Simulation summary

A sheet of AgGaBr4 was studied in revTPSS, where its ionization potential equals 6.25 eV.

Within DFT-PBE, a sheet of ordered Sn0.5Ge0.5Se (remark: doubtful: the k-points may have missed a band edge, or a crossing of bands) is found to have an ionization potential of 4.38 eV.

Within hybrid DFT (HSE06), a sheet of ScGe2SbS5 (-1% equibiaxial in-plane strain) (remark: doubtful) is found to have an ionization potential of 6.51 eV.

Within revPBE, a sheet of GST124 (remark: doubtful) is found to have an ionization potential of 5.08 eV.

A sheet of ordered HfSnTe0.5S1.5Se2 was studied in DFT-PBE, where its ionization potential equals 5.85 eV.

Within PBEsol+D3, a sheet of CdI2 (+3% biaxial strain in its plane) is found to have an ionization potential of 6.28 eV.

A sheet of HSnPO3 was studied in HSEsol, where its ionization potential equals 6.80 eV.

Within DFT-PBEsol, a sheet of CdSc2Se4 (in the MgSc2Se4 lattice) is found to have an ionization potential of 5.39 eV.